Computed values

r2SCAN+rVV10 predicts that the band of the Hf-N stretch of NH2 bonded to two Hf (one mode per cell) at the reacting site after the step N-H* + MoO2Cl2 → N-MoO2Cl* + HCl on aminated m-HfO$_{2}$(001) carrying 3.8 μ2-NH$_{2}$ and 3.8 μ2-OH per nm² (in-plane cell area of 1.1 nm²) (remark: the product may have lower forms) has a mean length of the stretching bonds of 2.186 Å and a Cartesian force constant between the bond's two atoms (along the bond) of 7.2 eV/Å². RPBE//r2SCAN+rVV10 predicts that the etch step (*O)3SiF + HF(g) + NH3(g) → (*O)2SiF2 + *OH + NH3(g) (HF breaking the Si-O back bond, with NH3 as the proton's relay) on amorphous SiO2 with 4.1 F per nm² (at the Si that starts bonded to F at 1.56, O at 1.61, O at 1.62 and O at 1.64 Å, whose 1.64 Å bond breaks, 1.45 nm² cell) (remark: r2SCAN+rVV10 missed its lab check on barriers; one patch of a glass that a learned potential made; one site of one small amorphous model; the surface is metastable, as it has a lower form) has an activation barrier (from the adsorbed state) of 0.15 eV, a transition-state energy (relative to the separated reactants) of -0.08 eV, a reverse barrier (from the adsorbed products) of 1.52 eV and an overall barrier (largest rise from any state to a later one, desorption included) of 0.37 eV.